{"compound": "reaction H2* → 2 H* on Al/Sc-terminated Al3Sc(111) precovered with 13.8 N per nm²", "system": "1.16 nm² cell", "method": "harmonic transition-state theory on optB88-vdW//rev-vdW-DF2", "remark": "the same calculation in rev-vdW-DF2 missed its lab check on clean surfaces' barriers; the surface itself rearranges; the layer rearranges into a lower form than its reference; counts from the reactant's rearranged layer; the layer is metastable", "log10 of the forward rate constant in s⁻¹ at 200 °C": 2.2, "log10 of the forward rate constant in s⁻¹ at 300 °C": 3.5, "log10 of the forward rate constant in s⁻¹ at 400 °C": 4.5, "log₁₀(k_−1/s⁻¹), reverse step, per site with θ = 1 for each reacting adsorbate, T = 300 °C": -6.8}